First-principles data

ωB97M-V/SMD//B3LYP-D4 predicts that the third intermediate in the aqueous cleavage of the Si-O bond of Si(OH)3-OSi(OH)3 (a cluster model of SiO2) by acid hydrolysis with H3O⁺ (4 further explicit waters, etchant at 1 mol/L, associative path; at this point: adduct) has a Si-O Wiberg bond order (bond to the leaving group) of 0.30, an intrinsic atomic orbital charge on the central Si of 1.90 e and an intrinsic atomic orbital charge on the leaving O of -0.86 e.
r2SCAN+rVV10 gives the reaction SnH3* → SnH* + H2(g) (elimination from an adsorbed fragment; the group's H leaves with one of its own H atoms) at two bonded surface atoms (Ge-SnH3 and Ge-H) on otherwise hydrogen-terminated Si(110) surface (1.25 nm² cell) (remark: the surface rearranged as it relaxed) a H-H distance at the transition state (a bond that the reaction forms) of 1.21 Å, a Sn-H distance at the transition state (a bond that the reaction breaks, shorter of two) of 1.85 Å, a Sn-H distance at the transition state (a bond that the reaction breaks, longer of two) of 1.98 Å and a lower bound on the transition state's imaginary frequency of 1059 cm-1.
RPBE//r2SCAN+rVV10 gives the removal of one surface atom as SiF4(g) on Si(110), with one H on each top Si atom, after replacing 7.2 H per nm² by F (1.25 nm² cell) (remark: not checked against measurements; an upper bound) a removal energy (at the easiest site found, with any ligands taken from the surface) of 2.05 eV.
r2SCAN-D4/SMD//B3LYP-D4 with 12 explicit outer waters gives the deprotonation of [Mn(OH)₃(H₂O)₃] to [Mn(OH)₄(H₂O)₂]⁻ and H⁺ in aqueous solution (remark: the same calculation in ωB97M-V/SMD missed its lab check; the method's mean absolute error on like measurements is 2.6 log units) a pKa at 25 °C of 5.0.
LC-ωPBE-D3(BJ)/SMD//B3LYP-D4 gives the aqueous reaction of the HF₂⁻ ion with BF₂-OSi(OH)₃ (a model cluster for borosilicate glass) that breaks the B–O bond (3 further explicit waters, etchant at 1 mol/L, associative path) (remark: this method missed its lab check; no saddle was found, so a constrained structure stands in for it) a Gibbs energy of the first transition state relative to the separated reactants (B-F forms and H transfer, 25 °C) of 10.6 kJ/mol and a Gibbs energy of the second transition state relative to the separated reactants (B-O breaks and 2 H transfers, 25 °C) of 49.3 kJ/mol.
transition-state theory on r2SCAN+rVV10 predicts that bis(ethylcyclopentadienyl)ruthenium adsorbed on a full inhibitor layer of HCOOH (bound by HCOOH → CHO2* + ½ H2; 5.6 per nm²) on bare TiN(100) (1.78 nm² cell, gas at 10 Pa) (remark: not checked against measurements; with estimated vibrations) has a log10 of the equilibrium fractional coverage by the intact molecule, ignoring reactions (250 °C) of -7.0.
optB88-vdW//rev-vdW-DF2 predicts that the reaction Rh(C2H4)2(Cp)* + H* → Rh(C2H4)2* + CpH* on Rh(111) precovered with 5.1 H per nm² (1.57 nm² cell) (remark: the same calculation in rev-vdW-DF2 missed its lab check on clean surfaces' barriers; the barrier may be too low, as DFT didn't follow the whole path; DFT didn't follow the whole path) has an activation barrier from the separately adsorbed reactants of 0.98 eV.
ωB97M-V//ωB97X-D3(BJ) gives the gas-phase dissociative ionization e⁻ + SnH2Et2 → SnHEt2⁺ + H + 2 e⁻ (remark: not checked against measurements) a thermochemical threshold energy at 0 K of 9.71 eV.
HSE06 on r2SCAN geometries predicts that an O atom (bonded to 1 Ga and 3 Zn; 3.81 Å from the defect) at an O vacancy (charge +2; the missing O was bonded to 4 Zn; nearest metals Zn at 2.2 Å, Zn at 2.6 Å, Zn at 3.0 Å, Ga at 3.1 Å and Zn at 3.2 Å) in amorphous Ga-Zn oxide (Ga:Zn = 1:2) (remark: such values missed their lab check; a learned potential made the glass) has a quadrupole coupling C_Q of ¹⁷O of 2.26 MHz.
ωB97M-V/SMD//B3LYP-D4 with 12 explicit outer waters plus a DLPNO-CCSD(T) correction found without them gives the formation of [Ga(C₂H₄N₄)(OH)(H₂O)₄]²⁺ from [Ga(H₂O)₆]³⁺ and C₂H₃N₄⁻ in aqueous solution with release of H₂O (ligand, in any protonation state: 3-amino-1,2,4-triazole) (remark: the same calculation in ωB97M-V/SMD missed its lab check; the method's mean absolute error on like measurements is 2.3 log units) a log10 of the binding constant at 25 °C of 11.6.
r2SCAN+rVV10 predicts that Si dangling bond back-bonded to two Si and one O near the interface of the HfO₂/SiO₂/Si(001) stack (0.6 Å into the Si from interface 1, the upper (001) face of Si against SiO2, total charge 0, reaction: Si-H + H′2 → Si-H′ + HH′) (remark: one path at one site in one model; the same calculation in HSE06 missed its lab check) has an energy of the initial state relative to the neutral passivated site alone and H2 in the gas of 0.48 eV and an energy of the final state relative to the neutral passivated site alone and H2 in the gas of 0.00 eV.
ωB97X-D3(BJ) gives gaseous SiI(OMe)2⁻ (singlet, anion of: iododimethoxosilicon) a Si-I distance of 2.812 Å, a shortest Si-O distance (center to ligand) of 1.681 Å, a longest Si-O distance (center to ligand) of 1.706 Å, a smallest I-Si-O angle of 94 degrees, a largest I-Si-O angle of 98 degrees and a O-Si-O angle of 98 degrees.
LAK on r2SCAN geometries gives an O atom (bonded to 1 In, 1 Ga and 1 Zn; 2.87 Å from the defect) at an O vacancy holding one H (charge -1; as H on metal; the missing O was bonded to 2 In and 1 Ga; nearest metals In at 1.9 Å, Ga at 1.9 Å, In at 2.1 Å, Zn at 3.9 Å and Zn at 3.9 Å) in low-density a-InGaZnO₄ (ρ = 5.53 g/cm³) (remark: such values missed their lab check; a learned potential made the glass; metals trap two of the electrons, and in HSE06 such forms are almost never as stable as charge +1) a quadrupole coupling C_Q of ¹⁷O of 4.77 MHz.
r2SCAN meta-GGA gives 1/3[11̄00](0001) slip in Ru [P6₃/mmc, no. 194] (under 2% compressive biaxial strain in the plane) (remark: not checked against measurements) a unstable stacking fault energy (relaxed only along the normal) of 1001 mJ/m², a fraction of the slip at the energy's maximum (relaxed only along the normal) of 0.55, a greatest restoring stress (relaxed only along the normal) of 19.54 GPa and a fault energy after the whole slip (relaxed only along the normal) of 606 mJ/m².
HSE06-D3(BJ)//r2SCAN+rVV10 predicts that the reaction N2(g) → N2* (addition to dangling bonds; one N atom bonds to each site) at two neighbouring atoms of a step's edge (bare Si and bare Si) on otherwise H-covered 4H-SiC(000-1) with bilayer steps (2.62 nm² cell) (remark: r2SCAN+rVV10 missed its lab check on barriers; a spin crossing wasn't calculated; a structure isn't fully relaxed; its electronic state is in doubt) has a transition-state energy (relative to the separated reactants) of 0.08 eV.
ωB97M-V//ωB97X-D3(BJ) predicts that loss of PH₃ from gas-phase BCl(PH₃)⁺ to form BCl⁺ (remark: not checked against measurements) has a dissociation energy at 0 K of 2.84 eV.